When Ta$_3$W(PO$_4$)$_6$ (space group R3) is calculated with r2SCAN+U, the VBM offset between the two spin channels is 2.67 eV and the CBM offset between the two spin channels is 0.02 eV. When GdSc(BO3)2 (space group R-3) is calculated with r2SCAN meta-GGA, the VBM offset between the two spin channels is 0.18 eV and the CBM offset between the two spin channels is 0.42 eV. We ran r2SCAN meta-GGA on RbNaOsF$_6$ (space group P312) and found that its VBM offset between the two spin channels is 0.62 eV and its CBM offset between the two spin channels is 2.19 eV. When K$_2$MnO$_4$ (space group Pnma) is calculated with r2SCAN+U, the VBM offset between the two spin channels is 1.53 eV and the CBM offset between the two spin channels is 0.92 eV. We ran r2SCAN+U on Mn$_2$(PO$_4$)(P$_2$O$_7$) (space group P$\bar{1}$) and found that its VBM offset between the two spin channels is 0.66 eV and its CBM offset between the two spin channels is 1.53 eV. When CuV$_2$O$_6$ (space group P$\bar{1}$) is calculated with r2SCAN meta-GGA, the VBM offset between the two spin channels is 0.28 eV and the CBM offset between the two spin channels is 0.93 eV. We ran r2SCAN+U+rVV10 on MnGe$_5$Cl$_{12}$ (space group C2/m) and found that its VBM offset between the two spin channels is 0.04 eV and its CBM offset between the two spin channels is 0.00 eV. We ran r2SCAN+U on Ca$_2$TiVO$_6$ (space group P2$_1$/c) and found that its VBM offset between the two spin channels is 1.56 eV and its CBM offset between the two spin channels is 0.57 eV. We ran r2SCAN+U on SrCoPuO$_6$ (space group P$\bar{3}$1c) and found that its VBM offset between the two spin channels is 0.00 eV and its CBM offset between the two spin channels is 0.24 eV. We ran r2SCAN meta-GGA on Np$_4$PuS$_{10}$ (space group I4/m) and found that its VBM offset between the two spin channels is 0.45 eV and its CBM offset between the two spin channels is 1.17 eV. We ran r2SCAN+U on CaNiFeO(PO4)2 (space group Pnma) and found that its VBM offset between the two spin channels is 0.02 eV and its CBM offset between the two spin channels is 1.75 eV. We ran r2SCAN+U on Li$_3$Ni$_5$OF$_{11}$ (space group P1) and found that its VBM offset between the two spin channels is 0.09 eV and its CBM offset between the two spin channels is 0.19 eV. We ran r2SCAN meta-GGA on Na$_4$Pu$_3$SbS$_8$ (space group R$\bar{3}$m) and found that its VBM offset between the two spin channels is 0.86 eV and its CBM offset between the two spin channels is 0.50 eV. We ran r2SCAN+U on Li4Cr2Sn3V3O16 (space group P1) and found that its VBM offset between the two spin channels is 0.03 eV and its CBM offset between the two spin channels is 0.72 eV. When Tl$_2$BaFe$_3$F$_{12}$ (space group C2/m) is calculated with r2SCAN+U, the VBM offset between the two spin channels is 1.58 eV and the CBM offset between the two spin channels is 0.09 eV. When Mn$_2$Fe$_3$Cr(PO$_4$)$_6$ (space group P1) is calculated with r2SCAN+U, the VBM offset between the two spin channels is 0.56 eV and the CBM offset between the two spin channels is 1.99 eV. We ran r2SCAN+rVV10 on Rb$_3$La$_2$PuSe$_6$ (space group C2/m) and found that its VBM offset between the two spin channels is 1.06 eV and its CBM offset between the two spin channels is 0.66 eV. When NaBa$_4$Pu$_3$O$_{12}$ (space group C2/m) is calculated with r2SCAN+U, the VBM offset between the two spin channels is 0.25 eV and the CBM offset between the two spin channels is 0.07 eV. We ran r2SCAN+U on SrCr(PO$_4$)$_2$ (space group C2/m) and found that its VBM offset between the two spin channels is 0.35 eV and its CBM offset between the two spin channels is 2.31 eV. We ran r2SCAN meta-GGA on Sr$_2$PaVS$_6$ (space group P2$_1$/c) and found that its VBM offset between the two spin channels is 0.87 eV and its CBM offset between the two spin channels is 0.78 eV. We ran r2SCAN+rVV10 on C$_{18}$H$_{12}$Br$_5$Fe$_2$N$_6$S$_6$ (space group R3) and found that its VBM offset between the two spin channels is 0.01 eV and its CBM offset between the two spin channels is 1.54 eV. When CaVF4 (space group C2/c) is calculated with r2SCAN+U, the VBM offset between the two spin channels is 4.85 eV and the CBM offset between the two spin channels is 0.48 eV. We ran r2SCAN+U on CuCdGe$_2$O$_6$ (space group C2/c) and found that its VBM offset between the two spin channels is 0.12 eV and its CBM offset between the two spin channels is 0.74 eV. When Am$_2$(CN$_2$)Cl$_2$ (space group C2/m) is calculated with r2SCAN meta-GGA, the VBM offset between the two spin channels is 3.80 eV and the CBM offset between the two spin channels is 0.42 eV. When CeUVO$_6$ (space group P$\bar{3}$1c) is calculated with r2SCAN+U, the VBM offset between the two spin channels is 2.36 eV and the CBM offset between the two spin channels is 0.16 eV. We ran r2SCAN+U on V$_4$Mo$_2$O$_{13}$ (space group P1) and found that its VBM offset between the two spin channels is 2.43 eV and its CBM offset between the two spin channels is 0.27 eV. When Ba3CeMnS6 (space group R-3c) is calculated with r2SCAN+rVV10, the VBM offset between the two spin channels is 1.17 eV and the CBM offset between the two spin channels is 0.23 eV. When AgFeF$_5$ (space group C2/c) is calculated with r2SCAN+U, the VBM offset between the two spin channels is 0.19 eV and the CBM offset between the two spin channels is 1.90 eV. We ran r2SCAN+rVV10 on Rb2EuCl5 (space group Pnma) and found that its VBM offset between the two spin channels is 0.12 eV and its CBM offset between the two spin channels is 4.11 eV. When Bi3MnO6 (space group Cmc21) is calculated with r2SCAN+U, the VBM offset between the two spin channels is 0.55 eV and the CBM offset between the two spin channels is 1.49 eV. We ran r2SCAN+rVV10 on C$_{12}$H$_8$Br$_2$CoN$_4$ (space group Pnnm) and found that its VBM offset between the two spin channels is 0.01 eV and its CBM offset between the two spin channels is 0.42 eV. When Rb2CaNpO4 (space group P2/m) is calculated with r2SCAN+U, the VBM offset between the two spin channels is 1.61 eV and the CBM offset between the two spin channels is 0.32 eV.